Computed values

When palladium pyrophosphate (space group No. 15) is calculated with G₀W₀@HSE06, the lowest direct QP gap from one-shot GW starting from HSE06 is 4.37 eV and the E_g^dir − E_g (HSE06+G0W0) is 0.09 eV.

We ran r²SCAN on Al2NbTi3 (space group No. 164) and found that its mass density is 4.85 g cm⁻³, its energy above the convex hull of competing phases is 1 meV/atom, its E_coh is 4.97 eV per atom and its D(E_F) is 0.98 per eV per atom.

We ran derived from diffusion Monte Carlo on cohesion (with LDA's fixed nodes) and from the RPA on formation and cohesion (on r²SCAN's orbitals) on AsCa2I (space group No. 166) and found that its cohesive-energy deficit in the random-phase approximation (RPA) is 0.29 eV per atom.

When F11Li4OV3 (space group No. 1) is calculated with derived from the RPA on the spins' coupling (on r²SCAN+U's orbitals) (remark: too small to rank the orders), the E_FM − E_AFM for the lowest antiparallel configuration (RPA) is 1.7 meV per magnetic atom.